First-principles data

cubic ZrCu2In (Fm-3m, cubic) was studied in PET-OMAD-S (machine-learned potential), where its ΔHf equals -0.27 eV/atom.
Within r²SCAN, cubic Ba2ZrSnO6 (Fm-3m, cubic) is found to have a ΔHf of -3.06 eV/atom.
tetragonal Zr2MoIn (P4/mmm, tetragonal) was studied in PET-OMat-S (machine-learned potential), where its ΔHf equals -0.23 eV/atom.
rhombohedral In3BAsSb3 (R3m, rhombohedral) was studied in HSE06, where its ΔHf equals 0.09 eV/atom.
Within r²SCAN-L, monoclinic Sc2BiSbSe4Te2 (Cm, monoclinic) (remark: doubtful: it includes the strain energy of another functional's geometry) is found to have a ΔHf of -1.01 eV/atom.
Within PBEsol, MgSc2Cd (P4/mmm) is found to have a ΔHf of -0.19 eV/atom.
Sc6In2O (Fm-3m) was studied in HSE06 (remark: doubtful: it includes the strain energy of another functional's geometry), where its ΔHf equals -0.98 eV/atom.
Cu2C (Fm-3m) was studied in PET-OMat-S (machine-learned potential), where its ΔHf equals 0.89 eV/atom.
Sc2Co3Pt (R-3m) was studied in WC (remark: doubtful: it includes the strain energy of another functional's geometry), where its ΔHf equals -0.56 eV/atom.
Within PBEsol, monoclinic Cs2PuBrCl5 (Cm, monoclinic) is found to have a ΔHf of -1.97 eV/atom.
Within HSE06, hexagonal LaIrSb (P6_3/mmc, hexagonal) (remark: doubtful: it includes the strain energy of another functional's geometry) is found to have a ΔHf of -0.97 eV/atom.
Within optB86b-vdW, tetragonal La5YAu4In2 (I4mm, tetragonal) (remark: doubtful: it includes the strain energy of another functional's geometry) is found to have a ΔHf of -0.72 eV/atom.
Within r²SCAN, orthorhombic Sr2Bi2O7 (Imma, orthorhombic) is found to have a ΔHf of -1.88 eV/atom.
orthorhombic Y2B3C (Imm2, orthorhombic) was studied in MACE-MPA-0 (machine-learned potential), where its ΔHf equals -0.49 eV/atom.
Ni4GaGe3 (Im-3m) was studied in HSE06, where its ΔHf equals -0.18 eV/atom.
Within r²SCAN, tetragonal KCuAl2Se4 (I-4, tetragonal) is found to have a ΔHf of -0.89 eV/atom.
Within PBEsol, Cu2CdSnS2TeSe (P1) is found to have a ΔHf of -0.33 eV/atom.
Within HSE06, ScZrTi2Sb2 (I4mm) is found to have a ΔHf of -0.78 eV/atom.
Within N12, orthorhombic NdTeF (Cmme, orthorhombic) (remark: doubtful: it includes the strain energy of another functional's geometry) is found to have a ΔHf of -2.59 eV/atom.
Within vdW-DF2, GaBNP (Pmc21) is found to have a ΔHf of -0.22 eV/atom.
RbNa2SbO4 (I-42m) was studied in PBEsol, where its ΔHf equals -1.60 eV/atom.
Within WC, Ga5B3N6As2 (P3m1) (remark: doubtful: it includes the strain energy of another functional's geometry) is found to have a ΔHf of -0.17 eV/atom.
orthorhombic Ta2NbWRu2 (Cmmm, orthorhombic) was studied in r²SCAN+SOC (remark: doubtful: it includes the strain energy of another functional's geometry), where its ΔHf equals -0.31 eV/atom.
orthorhombic TaW3Nb2 (Cmm2, orthorhombic) was studied in PET-MAD-S 1.6 (machine-learned potential), where its ΔHf equals -0.02 eV/atom.